crystal	space group	method	electron band mass [m0]
KAgSnF₆	P312	rSCAN	0.65